Simulation summary

triclinic MgCd3SSe3 [P1]
functional: DFT (PBEsol)
V/N: 26.8 A^3/atom

monoclinic CsAlTe2 [C2/c]
functional: HSE06 hybrid DFT
theoretical band-gap energy: 2.83 eV

IrRh2Pt [P4/mmm], (110) surface, 7.6 Å film
functional: r²SCAN+SOC
density of electronic states g(E) within roughly 0.2 eV on either side of the Fermi level: 1.441 states/eV per atom

Ga6As4PSb [P1]
functional: DFT (PBEsol)
formation enthalpy: -0.15 eV atom⁻¹

chalcopyrite copper gallium sulfide [I-42d], Bi_S, 1 out of 16
functional: HSE06 hybrid DFT
energy of substitution: 2.99 eV

rhombohedral MgCo4Ga3 [R-3m], In_Ga (8-fold site), 1 out of 12
functional: DFT (PBEsol)
density of electronic states g(E) within roughly 0.4 eV on either side of the Fermi level: 0.551 states/eV per atom

rhombohedral MgCdSeTe(11-20) surface [R3m], 4.4 Å thick film
functional: HSE06 hybrid DFT
⟨d_NN⟩: 2.586 angstrom
film thickness (nucleus to nucleus): 2.990 angstrom
minimum nearest-neighbour distance: 2.496 angstrom

Na3CoO2 [P42/mnm]
functional: DFT-LDA
highest spin magnetic moment among all atomic sites: 1.742 μ_B

rhombohedral KTlI2(11-20) surface [R-3m], 9.8 Å thick film
functional: MACE-MPA-0 (machine-learned potential)
γ_surf: 0.14 J m⁻²

Al6P5Sb [C2], (100) surface, 5.9 Å film
functional: HISS
IP: 5.89 eV

tetragonal RbAlF2Cl2 [P4/mmm]
functional: DFT (PBEsol)
C44: 31.36 GPa
VRH Poisson's ratio: 0.238
longitudinal wave speed c_L in a polycrystal: 5.628 km s⁻¹
polycrystalline shear wave velocity: 3.301 km s⁻¹
θ_D^el: 408.7 K

monoclinic ordered Hf0.25Zr0.75S2 [P2/m]
functional: HSE03
remark: doubtful
electron effective mass: 0.65 m0